A Ga atom (bonded to 4 O; 3.53 Å from the defect) at interstitial H (charge -1; as H on metal; nearest metals Ga at 1.5 Å, Ga at 2.5 Å, Ga at 2.8 Å, Ga at 3.2 Å and Ga at 3.4 Å) in amorphous Ga2O3 was studied in r²SCAN (remark: not checked against measurements; a learned potential made the glass; usually not the lowest form at this charge; without the cell's charged background, about 0.2 eV higher per unit of positive charge; with the core hole its sign may differ), where its ΔEB(Ga 1s, initial state) with respect to the pristine-film Ga average equals -0.53 eV and its initial-state Ga 1s core-level shift (CLS) from the same atom's binding energy in the pristine structure equals -0.42 eV.

Within r²SCAN, a Ga atom (bonded to 4 O; 3.31 Å from the defect) at an O vacancy (charge 0; the missing O was bonded to 1 Ga and 3 Zn; nearest metals Zn at 1.6 Å, Zn at 1.6 Å, Zn at 1.9 Å, Ga at 2.2 Å and Ga at 3.2 Å) in a-GaZnO (Ga:Zn = 1:1) (remark: not checked against measurements; a learned potential made the glass; with the core hole its sign may differ) is found to have a ΔEB(Ga 1s, initial state) with respect to the pristine-film Ga average of -0.37 eV and an initial-state Ga 1s core-level shift (CLS) from the same atom's binding energy in the pristine structure of -0.08 eV.

A Ga atom (bonded to 4 O; 2.82 Å from the defect) at an O vacancy holding two H (charge +2; as one H on metal and a hydroxyl; the missing O was bonded to 3 Ga; nearest metals Ga at 1.9 Å, Ga at 2.2 Å, Ga at 2.3 Å, In at 3.5 Å and Ga at 3.7 Å) in a-InGaO (In:Ga = 1:5) was studied in r²SCAN (remark: not checked against measurements; a learned potential made the glass; without the cell's charged background, about 0.2 eV higher per unit of positive charge; with the core hole its sign may differ), where its ΔEB(Ga 1s, initial state) with respect to the pristine-film Ga average equals 0.82 eV and its initial-state Ga 1s core-level shift (CLS) from the same atom's binding energy in the pristine structure equals -0.03 eV.

Within r²SCAN, a Ga atom (neighbours O at 1.84, 1.90 and 1.94 Å; H at 1.56 Å; nearest metal Ga at 2.98 Å; 1.56 Å from the defect) at an O vacancy holding one H (charge +1; as H on metal; the missing O was bonded to 3 Ga; nearest metals Ga at 1.6 Å, Ga at 2.7 Å, Ga at 3.2 Å, Ga at 3.4 Å and Zn at 3.4 Å) in a-GaZnO (Ga:Zn = 2:1) (remark: not checked against measurements; a learned potential made the glass; without the cell's charged background, about 0.2 eV higher per unit of positive charge; with the core hole its sign may differ) is found to have a ΔEB(Ga 1s, initial state) with respect to the pristine-film Ga average of 0.09 eV and an initial-state Ga 1s core-level shift (CLS) from the same atom's binding energy in the pristine structure of -0.04 eV.